According to r2SCAN+rVV10, Pt2CoNiCu4Al8 (space group Fmm2) (remark: doubtful: it includes the strain energy of another functional's geometry) has a mixing enthalpy with respect to Pmm2 PtNiCu2Al4 and Pmm2 PtCoCu2Al4 of 1.922 meV atom⁻¹.